Au2Zn7 (No. 164) was studied in DFT-r2SCAN, where its heat of formation equals -0.07 eV per atom. Within r²SCAN+rVV10, PaP2S6 (No. 84) is found to have a heat of formation of -0.85 eV per atom. Within r²SCAN+U, Rb4Ni3F10 (No. 139) is found to have a heat of formation of -2.69 eV per atom. Within r²SCAN+U, Li2Ba3UO6 (No. 12) is found to have a heat of formation of -2.84 eV per atom. C8H10N4 (No. 14) was studied in r²SCAN+rVV10, where its heat of formation equals -0.09 eV per atom. Within r²SCAN+rVV10, NaCmBr4 (No. 2) is found to have a heat of formation of -1.95 eV per atom. Within DFT-r2SCAN, Ca3FeN3 (Cmcm) is found to have a heat of formation of -0.93 eV per atom. CuAs2F8 (No. 12) was studied in r²SCAN+U+rVV10, where its heat of formation equals -2.05 eV per atom. Within r²SCAN+U+rVV10, NiCo3O8 (No. 166) is found to have a heat of formation of -0.77 eV per atom. SrLaCuTeSe2 (No. 63) was studied in r²SCAN+rVV10, where its heat of formation equals -1.69 eV per atom. La6YIn2 (No. 12) was studied in DFT-r2SCAN, where its heat of formation equals -0.28 eV per atom. Fr2UCl6 (No. 164) was studied in r²SCAN+U, where its heat of formation equals -2.26 eV per atom. RbCuCoSe3 (No. 11) was studied in DFT-r2SCAN, where its heat of formation equals -0.56 eV per atom. Ba2Sr3Ca7 (No. 10) was studied in DFT-r2SCAN, where its heat of formation equals 0.08 eV per atom. GdTc4Ge2 (No. 65) was studied in DFT-r2SCAN, where its heat of formation equals -0.43 eV per atom. Within DFT-r2SCAN, MoFeAs (No. 62) is found to have a heat of formation of -0.01 eV per atom.